orthorhombic germanium(II) sulfide in Pnma / r2SCAN+D4 / E_form -0.3 eV per atom [measured: formation enthalpy -69 kJ/mol (298 K)]
LaPdSn in Pnma / r2SCAN+rVV10 / total magnetic moment per atom 0.0 μ_B/atom
TaSbO5 in C2/c / the Bethe-Salpeter equation for an X-ray absorption spectrum (on r2SCAN's bands) (remark: at one of O's 3 sites) / σ_abs at the first O K-edge XAS peak (BSE) 1.89 Mb
Al2Pd5Y in I4/mmm / phonons alone in r2SCAN, at 300 K / electron λ_mfp (300 K, r2SCAN, any SOC correction applied) 26.7 nm / intrinsic (phonon-limited) resistivity ρe-ph at room temperature (r²SCAN plus SOC correction, if any) 9.23 μΩ-cm